First-principles data

With PBEsol on HSE06 geometries, we obtain for a silicon-for-gallium substitution paired with a missing gallium atom in InGaZnO4 (space group P2/m) (Ga and Zn ordered in rows, charge -1, spin 1/2, about C1 symmetry, nucleus: O with 3 In at 2.09 to 2.11 Å, 3.17 Å from the atom with the most spin) (remark: this charge is never the stable one) an isotropic ¹⁷O hyperfine coupling a of -6.21 MHz, an axial ¹⁷O hyperfine coupling b (A∥ = a + 2b) of -10.1 MHz, a quadrupole coupling eQVzz/h of ¹⁷O of 2.27 MHz and a net spin on the atom (in its Voronoi cell) of 0.067 electrons.